Calculations on an In atom (with a share of the trapped electrons; neighbours O at 2.10, 2.25, 2.27 and 2.29 Å; nearest metal Ga at 2.88 Å; 1.88 Å from the defect) at an O vacancy (charge 0; the missing O was bonded to 2 In and 2 Ga; nearest metals In at 1.9 Å, Ga at 2.2 Å, In at 2.3 Å, Ga at 2.4 Å and In at 2.9 Å) in amorphous indium gallium zinc oxide with an atomic ratio of In:Ga:Zn = 3:2:1 with LAK ΔSCF on r²SCAN geometries (remark: not checked against measurements; a learned potential made the glass) yield an E_B(In 3d) − ⟨E_B(In 3d, defect-free film)⟩ of -0.71 eV.

With r²SCAN ΔSCF, we obtain for an In atom (with a share of the trapped electrons; neighbours O at 2.10, 2.18 and 2.40 Å; H at 2.11 Å; nearest metal In at 2.82 Å; 1.4 Å from the defect) at an O vacancy holding one H (charge -1; as H on metal; the missing O was bonded to 2 In and 1 Ga; nearest metals In at 1.4 Å, In at 1.9 Å, Ga at 2.2 Å, In at 3.4 Å and In at 3.4 Å) in amorphous ternary oxide containing indium and gallium in a mole ratio of 2 to 1 (remark: not checked against measurements; a learned potential made the glass; metals trap two of the electrons, and in HSE06 such forms are almost never as stable as charge +1; without the cell's charged background, about 0.2 eV higher per unit of positive charge) an E_B(In 3d) − ⟨E_B(In 3d, defect-free film)⟩ of -0.17 eV.

With LAK ΔSCF on r²SCAN geometries, we obtain for an In atom (with a share of the trapped electrons; neighbours O at 2.04, 2.15, 2.19 and 2.53 Å; nearest metal Ga at 2.67 Å; 2.87 Å from the defect) at an O vacancy holding one H (charge -1; as H on metal; the missing O was bonded to 3 In and 1 Ga; nearest metals Ga at 1.7 Å, In at 2.4 Å, In at 2.6 Å, In at 2.9 Å and In at 3.4 Å) in amorphous indium gallium zinc oxide with an atomic ratio of In:Ga:Zn = 3:1:1 (remark: not checked against measurements; a learned potential made the glass; it may ionize in a larger cell; metals trap two of the electrons, and in HSE06 such forms are almost never as stable as charge +1; includes a lasting rearrangement of the glass; without the cell's charged background, about 0.2 eV higher per unit of positive charge) an E_B(In 3d) − ⟨E_B(In 3d, defect-free film)⟩ of -0.58 eV.

With r²SCAN ΔSCF, we obtain for a vacancy–hydrogen defect pair (Vac_O–H_i) in c-In2O3 (charge +1, atom: In with 5 O at 2.10 to 2.18 Å, 2.4 Å from the defect) (remark: such values missed their lab check, which had only other elements; the H fills the vacancy) an indium 3d core-electron binding energy minus its value at the same site in the defect-free lattice of 0.62 eV, an In 3d binding energy minus its site-averaged value in the defect-free lattice of 0.63 eV, an In 3d BE shift due to initial-state effects, relative to the same lattice site in the pristine bulk of 0.70 eV and a screening contribution to the In 3d binding-energy shift with respect to the corresponding site in the pristine crystal of -0.08 eV.

Calculations on an In atom (bonded to 4 O at 2.01 to 2.18 Å; 2.4 Å from the defect's centre; 1.5 Å into the amorphous InGaZnO4 from the interface) at an O vacancy with added F (charge +1; 2.6 Å into the amorphous InGaZnO4 from the interface) in a stack of amorphous HfO2 on amorphous InGaZnO4 with r²SCAN ΔSCF on HSE06 geometries (remark: atoms' shifts narrowly missed their lab check; one small model of the interface; includes a wider rearrangement of the stack) yield an In 3d BE shift (reference: mean peak position inside the amorphous InGaZnO4, defect absent) of 0.21 eV.

With r²SCAN ΔSCF, we obtain for an In atom (with a share of the trapped electrons; neighbours O at 2.09, 2.22, 2.27, 2.39 and 2.43 Å; nearest metal In at 2.84 Å; 3.17 Å from the defect) at interstitial H (charge -1; as a hydroxyl; nearest metals Ga at 2.3 Å, Ga at 2.3 Å, Zn at 2.4 Å, Zn at 2.5 Å and In at 3.2 Å) in amorphous InGaZnO4 (cooled at 270 K/ps) (remark: not checked against measurements; a learned potential made the glass; metals trap two of the electrons, and in HSE06 such forms are almost never as stable as charge +1; includes a lasting rearrangement of the glass; without the cell's charged background, about 0.2 eV higher per unit of positive charge) an E_B(In 3d) − ⟨E_B(In 3d, defect-free film)⟩ of -0.23 eV.

Calculations on an In atom (with a share of the trapped electrons; neighbours O at 2.15, 2.16, 2.23, 2.27 and 2.30 Å; nearest metal In at 2.96 Å; 4.3 Å from the defect) at interstitial H (charge -1; as a hydroxyl; nearest metals In at 2.7 Å, In at 2.8 Å, In at 2.8 Å, Ga at 2.9 Å and Zn at 3.3 Å) in amorphous In-Ga-Zn oxide (In:Ga:Zn = 3:1:2) with LAK ΔSCF on r²SCAN geometries (remark: not checked against measurements; a learned potential made the glass; it may ionize in a larger cell; metals trap two of the electrons, and in HSE06 such forms are almost never as stable as charge +1; without the cell's charged background, about 0.2 eV higher per unit of positive charge) yield an E_B(In 3d) − ⟨E_B(In 3d, defect-free film)⟩ of -0.95 eV.

With r²SCAN ΔSCF, we obtain for an In atom (neighbours O at 2.11, 2.15, 2.17, 2.20, 2.32 and 2.32 Å; nearest metal Zn at 3.11 Å) in amorphous indium gallium zinc oxide with an atomic ratio of In:Ga:Zn = 1:1:2 (undefected host, quenched structure no. 4) (remark: not checked against measurements; a learned potential made the glass) an E_B(In 3d) − ⟨E_B(In 3d, defect-free film)⟩ of -0.03 eV.

Calculations on an In atom (neighbours O at 2.04, 2.08, 2.23, 2.23, 2.27 and 2.52 Å; nearest metal In at 3.11 Å) in amorphous indium gallium zinc oxide with an atomic ratio of In:Ga:Zn = 10:1:1 (undefected host, quenched structure no. 3) with HSE06 ΔSCF on r²SCAN geometries (remark: not checked against measurements; a learned potential made the glass) yield an E_B(In 3d) − ⟨E_B(In 3d, defect-free film)⟩ of -0.15 eV.

Calculations on an In atom (with a share of the trapped electrons; neighbours O at 2.14, 2.28 and 2.31 Å; nearest metal In at 3.00 Å; 2.92 Å from the defect) at an O vacancy holding one H (charge -1; as H on metal; the missing O was bonded to 4 In; nearest metals In at 1.9 Å, In at 2.4 Å, In at 2.7 Å, In at 2.9 Å and In at 3.5 Å) in amorphous indium gallium zinc oxide with an atomic ratio of In:Ga:Zn = 2:1:1 with HSE06 ΔSCF on r²SCAN geometries (remark: not checked against measurements; a learned potential made the glass; it may ionize in a larger cell; metals trap two of the electrons, and in HSE06 such forms are almost never as stable as charge +1; without the cell's charged background, about 0.2 eV higher per unit of positive charge) yield an E_B(In 3d) − ⟨E_B(In 3d, defect-free film)⟩ of -0.87 eV.

With r²SCAN ΔSCF on HSE06 geometries, we obtain for an In atom (bonded to 3 O at 2.18 to 2.21 Å and 2 As at 2.69 to 2.76 Å; 0.3 Å into the InAs from the interface) in a stack of overlayer of HfO2 on (001)-oriented InAs terminated by indium atoms (remark: atoms' shifts narrowly missed their lab check; one small model of the interface) an In 3d core-electron binding energy shift (ΔCEBE), with the InAs interior average set to zero of 0.05 eV.

Calculations on an In atom (with a share of the trapped electrons; neighbours O at 2.14, 2.19 and 2.20 Å; nearest metal Zn at 2.86 Å; 1.7 Å from the defect) at an O vacancy (charge 0; the missing O was bonded to 1 In and 3 Zn; nearest metals In at 1.7 Å, Zn at 1.8 Å, Zn at 1.9 Å, Zn at 2.3 Å and Zn at 3.4 Å) in amorphous ternary oxide containing indium and zinc in a mole ratio of 1 to 3 with HSE06 ΔSCF on r²SCAN geometries (remark: not checked against measurements; a learned potential made the glass) yield an E_B(In 3d) − ⟨E_B(In 3d, defect-free film)⟩ of -0.42 eV.

Calculations on an In atom (neighbours O at 2.12, 2.13, 2.15, 2.22 and 2.46 Å; nearest metal Zn at 2.98 Å) in amorphous indium gallium zinc oxide with an atomic ratio of In:Ga:Zn = 1:1:4 (undefected host, quenched structure no. 1) with LAK ΔSCF on r²SCAN geometries (remark: not checked against measurements; a learned potential made the glass) yield an E_B(In 3d) − ⟨E_B(In 3d, defect-free film)⟩ of 0.39 eV.

Calculations on an In atom (bonded to 4 O at 2.14 to 2.29 Å and 1 Zn at 2.60 Å; 2.2 Å from the defect's centre; 4.6 Å into the amorphous In3GaZn2O8 from the interface) at an O vacancy (charge 0; 2.8 Å into the amorphous In3GaZn2O8 from the interface) in a stack of a-Al2O3/a-In3GaZn2O8 stack with r²SCAN ΔSCF on HSE06 geometries (remark: atoms' shifts narrowly missed their lab check; one small model of the interface; includes a wider rearrangement of the stack) yield an In 3d BE shift vs. the same atom without the defect of -0.84 eV.

With HSE06 ΔSCF on r²SCAN geometries, we obtain for an In atom (neighbours O at 2.05, 2.11, 2.19, 2.21, 2.27 and 2.39 Å; nearest metal Ga at 2.99 Å) in amorphous indium gallium zinc oxide with an atomic ratio of In:Ga:Zn = 1:3:2 (undefected host, quenched structure no. 2) (remark: not checked against measurements; a learned potential made the glass) an E_B(In 3d) − ⟨E_B(In 3d, defect-free film)⟩ of -0.33 eV.

Calculations on a metal with a share of the trapped electrons at an O vacancy (charge 0) in amorphous indium gallium zinc oxide with an atomic ratio of In:Ga:Zn = 4:1:1 with HSE06 ΔSCF on r²SCAN geometries (remark: not checked against measurements; a learned potential made the glass; some sites may ionize in a larger cell; some sites aren't minima in HSE06; some sites include a lasting rearrangement of the glass) yield an In 3d XPS binding-energy shift from the element's average in the defect-free film (mean over 16 In-occupied sites) of -0.37 eV, a lowest In 3d binding energy shift among 16 In sites with respect to the In average in the defect-free film of -0.64 eV, a maximum ΔE_B(In 3d) over 16 In-occupied sites, referenced to the mean for In in the defect-free film of 0.03 eV, a 1σ width of the In 3d core-level shift (CLS) distribution for the 16 sites where that species is In of 0.23 eV, an In 3d BE shift vs. the defect-free film's In mean (average of the 11 sites with 4 O as bonded neighbors) of -0.43 eV and an In 3d BE shift vs. the defect-free film's In mean (average of the 3 sites with 5 O as bonded neighbors) of -0.24 eV.